Q: What does the Bethe-Salpeter equation (on r2SCAN's bands, from G0W0's gap) give for C$_2$H$_6$B$_2$F$_2$ in #2 (gap: G0W0)?
A: The calculated first bright exciton energy (based on the G0W0 gap) is 7.29 eV.

Task: estimate the the Bethe-Salpeter equation (on r2SCAN's bands, from G0W0's gap) result for ordered Zr$_{0.25}$Ti$_{0.75}$O$_2$ in #122 (gap: G0W0).
Answer: calculated first bright exciton energy (based on the G0W0 gap) 4.02 eV

Task: estimate the the Bethe-Salpeter equation (on r2SCAN's bands, from G0W0's gap) result for ferroelectric NaNO$_2$ (gap: G0W0).
Answer: calculated first bright exciton energy (based on the G0W0 gap) 5.66 eV

Q: What does the Bethe-Salpeter equation (on r2SCAN's bands, from G0W0's gap) give for Li$_3$Sr$_2$InO$_4$ in #160 (gap: G0W0)?
A: The calculated first bright exciton energy (based on the G0W0 gap) is 2.37 eV.